Computed values

* bismuth pyrotitanate (Bi₂Ti₂O₇) (C2/m), (110) slab, film thickness 11.2 Å: r²SCAN surface energy 0.52 J/m2
* CsScMnBr₆ (112̄0) (P312), film thickness 13.6 Å: r2SCAN+rVV10 (remark: doubtful: it includes the strain energy of another functional's geometry) surface energy 0.22 J/m2
* AlSCl (P2₁/m): HSE06+D3 computed widest gap near the Fermi level 5.170 eV, computed gap between filled and empty levels 5.170 eV
* BaCuBiAs (P4/nmm), (100) surface, 6.5 Å film: GGA-PBEsol work function 3.60 eV